Computed values

Ru(0001) with one hcp-bound O atom per four top-layer Ru atoms (2×2 periodicity), surface Ru atom (bonded to O and 9 Ru, and to 2 C of the adsorbate; 1.1 Å below the adsorbate-free surface's top heavy atom) beside intact adsorbed C2H2, coverage 0.99 per nm²
functional: RPBE ΔSCF on r2SCAN+rVV10 geometries
BE(Ru 3d5/2) relative to the Fermi edge with single-line experimental calibration: 280.29 eV
ΔBE(Ru 3d5/2) vs. the substrate peak: 0.30 eV